{"compound": "ordered Ta0.5Nb0.5N", "space_group": "P31m, No. 157", "method": "vdW-DF-cx", "remark": "doubtful", "D(E) averaged from about 0.4 eV below to about 0.4 eV above EF [states/eV per atom]": 0.124}
{"compound": "Sc2Zr2CoNiZn2", "space_group": "I4mm", "method": "PBEsol", "D(E) averaged from about 0.4 eV below to about 0.4 eV above EF [states/eV per atom]": 0.817, "isotropic shear modulus μ (Hill approximation) [GPa]": 41.17, "modulus of elasticity (Hill average) [GPa]": 109.9, "highest zone-center phonon frequency of the computed cell [cm-1]": 254.6, "alloy formation enthalpy from the P4mm parent compounds ScZrCoZn and ScZrNiZn [meV atom⁻¹]": -2.079, "Voigt-Reuss-Hill Poisson ratio ν_VRH": 0.334}
{"compound": "Ti2Mo2Se5Te3", "space_group": "P3m1", "system": "on the lattice of W2Mo2Se5Te3", "method": "HSE06", "D(E) averaged from about 0.4 eV below to about 0.4 eV above EF [states/eV per atom]": 0.199}
{"compound": "Pd3NiZn2", "space_group": "P4/mmm", "method": "PBEsol", "D(E) averaged from about 0.4 eV below to about 0.4 eV above EF [states/eV per atom]": 0.743, "spin polarisation of the electronic states near the Fermi level [%]": -42.85, "highest zone-center phonon frequency of the computed cell [cm-1]": 239.3, "maximum site-projected spin moment [μ_B]": 0.569}
{"compound": "SrCuAl3", "space_group": "Fmm2", "method": "PBEsol", "D(E) averaged from about 0.4 eV below to about 0.4 eV above EF [states/eV per atom]": 0.388, "highest zone-center phonon frequency of the computed cell [cm-1]": 318.4}
{"compound": "Mo3Fe3Ge2", "space_group": "R32, No. 155", "method": "PBEsol", "remark": "doubtful: two programs disagree under PBEsol", "D(E) averaged from about 0.4 eV below to about 0.4 eV above EF [states/eV per atom]": 0.963, "alloy formation enthalpy from the Pm-3n parent compounds Fe3Ge and Mo3Ge [meV atom⁻¹]": 154.1}
{"compound": "Hg2Ca", "space_group": "C2/m, No. 12", "method": "r2SCAN-L", "remark": "doubtful", "D(E) averaged from about 0.4 eV below to about 0.4 eV above EF [states/eV per atom]": 0.480}
{"compound": "Al6Cu2Nb3Ti", "space_group": "R3m, No. 160", "method": "HSE06", "D(E) averaged from about 0.4 eV below to about 0.4 eV above EF [states/eV per atom]": 0.320, "alloy formation enthalpy from the R-3m parent compounds Nb2CuAl3 and Ti2CuAl3 [meV atom⁻¹]": 9.956}
{"compound": "Si5C", "space_group": "Imm2, No. 44", "method": "optB88-vdW", "D(E) averaged from about 0.4 eV below to about 0.4 eV above EF [states/eV per atom]": 0.062}
{"compound": "D0c AlPt3", "method": "r2SCAN+SOC", "D(E) averaged from about 0.4 eV below to about 0.4 eV above EF [states/eV per atom]": 0.497}
{"compound": "ordered Cu3Se0.5S1.5", "space_group": "R3, No. 146", "method": "r²SCAN", "D(E) averaged from about 0.4 eV below to about 0.4 eV above EF [states/eV per atom]": 0.704, "highest zone-center phonon frequency of the computed cell [cm-1]": 299.0, "alloy formation enthalpy from the R32 parent compounds Cu3S2 and Cu3Se2 [meV atom⁻¹]": 3.679}
{"compound": "Ag2B", "space_group": "Pnnm, No. 58", "system": "same cell size and shape as Pd2B", "method": "HSE06", "D(E) averaged from about 0.4 eV below to about 0.4 eV above EF [states/eV per atom]": 0.394, "highest zone-center phonon frequency of the computed cell [cm-1]": 628.5}